With Boltzmann equation in the hybrid HSE06, we obtain for La2SiN3 in Cmce, #64 (remark: without scattering by electrons; metallic, and in good metals electrons carry most of the heat; the lattice part leaves out scattering by electrons, so may be too high) a κL anisotropy (max/min) at 300 K from the HSE06 phonon BTE of 1.86, a smallest eigenvalue of κ_lat (HSE06, phonon BTE, T = 300 K) of 1.18 W/mK and an average lattice thermal conductivity at 300 K (HSE06) of 1.53 W/mK.
Calculations on Mn3Si in I-4 with DFT (r2SCAN) yield a maximum magnetic moment on an individual atom of 3.55 μB, a μ0M of 0.00 T, a magnitude of the spin polarisation P at the Fermi energy of 0.00 % and a magnetic energy difference ΔE = E_other − EFM (lowest-energy other order) of -61 meV per magnetic atom. When Mn3Si (D0_3, Fm-3m) is measured, the ordered moment is 0.19 μB (for Mn, 4.2 K, B/D sites).
Calculations on Ni2Zn2Ge in P-3m1, #164 with DFT-PBEsol yield a magnetic moment of 0.0 Bohr magnetons per atom.
With hybrid DFT (HSE06), we obtain for In4SnSe8 in R3m a calculated energy band gap of 0.5 eV.
Calculations on Ir3Zn in P63/mmc, #194 with DFT (r2SCAN) yield a formation enthalpy of 0.1 eV atom⁻¹.
Calculations on CaGa12O19 in P63mc, #186 with DFT (r2SCAN) yield a calculated density of 5.95 g/cc, a formation energy with respect to competing phases of 16 meV per atom and a crystal binding energy relative to isolated atoms of 4.97 eV atom⁻¹.
With hybrid DFT (HSE06), we obtain for SrZn2O3 in Immm, #71 a calculated energy band gap of 3.0 eV.
With DFT (r2SCAN), we obtain for CaIr3B2 in P6/mmm, #191 a modulus of rigidity of 141 GPa and a Young's modulus (Y) of 355 GPa.
Calculations on rubidium triiodoplumbate (RbPbI3) in Pnma, #62 with HSE06+D3 yield a magnetic moment of 0.0 Bohr magnetons per atom.
With HSE06+D3, we obtain for chalcopyrite ZnSnP2 in I-42d a calculated energy band gap of 1.9 eV. When it is measured, the band gap is 1.66 eV (chalcopyrite, at Γ).
Calculations on BaZn2O3 in Cmc21 with r2SCANh yield a calculated smallest valence-to-conduction band separation at the same k-point of 3.29 eV, a calculated density of 5.90 g/cc and a formation energy with respect to competing phases of 9 meV per atom.
Calculations on Ga4SnSb2Te in I-4 (temperature: 600, bands: hse06, carriers: electrons, doping: 19) with perturbation theory (r2SCAN) yield a high-frequency dielectric constant ε∞ used in the AMSET calculation of 15.8.